Al4Ti2Y [#139] was studied in PET-OMat-S (machine-learned potential), where its formation enthalpy equals -0.44 eV/atom.
Within optB88-vdW, Ca2La2Pd2CuAg [Cm] is found to have a formation enthalpy of -0.56 eV/atom.
Cu2Pd3Mg [#164] was studied in DFT (LDA) (remark: doubtful: it includes the strain energy of another functional's geometry), where its formation enthalpy equals -0.35 eV/atom.
Within SevenNet-0 (machine-learned potential), Cr2Sc2CSi2 [#12] is found to have a formation enthalpy of -0.60 eV/atom.
Within DFT-HSE06, Rh2CoSe2S2 [#74] (remark: doubtful: it includes the strain energy of another functional's geometry) is found to have a formation enthalpy of -0.41 eV/atom.
Within PET-OMat-S (machine-learned potential), Ir4W3V [#44] is found to have a formation enthalpy of -0.24 eV/atom.
InZnLa2 [#123] was studied in r²SCAN+SOC, where its formation enthalpy equals -0.49 eV/atom.
Co5Fe3 [#156] was studied in DFT-PBEsol, where its formation enthalpy equals 0.05 eV/atom.